[DFT-HSE06] monoclinic HfO2 (P21/c), In on Hf's site next to N on O's site, charge +1, spin 1/2, on the O site with 3 Hf at a mean 2.08 Å, about C1 symmetry, nucleus: Hf with 7 O at 2.03 to 2.24 Å, 3.08 Å from the atom with the most spin (remark: the isotropic part lacks core polarization): hafnium-177 hyperfine interaction tensor eigenvalue closest to zero = 22.5 MHz, intermediate-magnitude principal value of the ¹⁷⁷Hf hyperfine tensor = 22.9 MHz, ¹⁷⁷Hf principal hyperfine coupling constant (largest in magnitude) = 30.5 MHz
[DFT-HSE06] HfZrO4 (Pc), F on O's site next to N on O's site, polar orthorhombic phase, Hf and Zr in alternate (001) planes, charge -1, spin 1/2, on the O site with 1 Hf and 2 Zr at a mean 2.11 Å and the O site with 2 Hf and 2 Zr at a mean 2.19 Å, about C1 symmetry, nucleus: Hf with 7 O at 2.06 to 2.23 Å, 3.38 Å from the atom with the most spin (remark: hardly checked against measurements for such a metal; the isotropic part lacks core polarization): hafnium-177 hyperfine interaction tensor eigenvalue closest to zero = 23.8 MHz, intermediate-magnitude principal value of the ¹⁷⁷Hf hyperfine tensor = 26.1 MHz, ¹⁷⁷Hf principal hyperfine coupling constant (largest in magnitude) = 26.5 MHz